First-principles data

1. (1 1 -1) Ca2HfSiO6 surface (P21/c): r²SCAN γ_surf 1.41 J/m²
2. TbY2Ni6B6C3 (I4/mmm): r²SCAN bulk modulus B0 195 GPa